Simulation summary

Calculations on the AlBaH5 (010) surface (space group Pmn2_1) with G0W0 from r²SCAN, with the vacuum from r²SCAN yield an electron affinity χ at the G_0W_0 level of 2.75 eV and a G₀W₀ ionization energy (IE) of the lowest-energy facet of 8.11 eV.

Calculations on the Ti2CaBaO6 (100) surface (space group Amm2) with G0W0 from r²SCAN, with the vacuum from r²SCAN (remark: from the mean of two faces 2.9 eV apart; about 0.4 eV more on a face of like energy; a learned potential puts a cut that couldn't be used 0.08 J/m² lower) yield an electron affinity χ at the G_0W_0 level of 1.71 eV and a G₀W₀ ionization energy (IE) of the lowest-energy facet of 5.79 eV.

With band alignment in G0W0 (on r²SCAN's bands), we obtain for the CdAg2SiS4 (001) surface (space group I-42m) an electron affinity χ at the G_0W_0 level of 3.86 eV, a height of the G0W0 conduction band minimum above the proton reduction level at pH 7 of 0.16 eV, a depth of the G₀W₀ valence band maximum below the water oxidation level at pH 7 of 0.88 eV and a limiting driving force for water splitting at pH 7 on the most stable surface (G0W0) of 0.16 eV.

With G0W0 from r²SCAN, with the vacuum from r²SCAN, we obtain for the (011) surface of MgGaH5 (space group Pnma) (remark: about 0.5 eV less on a face of like energy) an electron affinity χ at the G_0W_0 level of 2.35 eV and a G₀W₀ ionization energy (IE) of the lowest-energy facet of 8.85 eV.

With band alignment in G0W0 (on r²SCAN's bands), we obtain for the cubic barium zirconium oxide (100) surface (space group Pm-3m) (remark: from the mean of two faces 1.6 eV apart) an electron affinity χ at the G_0W_0 level of 0.69 eV.